DFT results

Compound	Symmetry	Functional	Electron effective mass [electron masses]
Ba<sub>2</sub>O<sub>5</sub>Y<sub>2</sub>	C2/m	GGA-PBEsol	0.69
B<sub>2</sub>BaHfO<sub>6</sub>	R-3	r²SCAN	1.19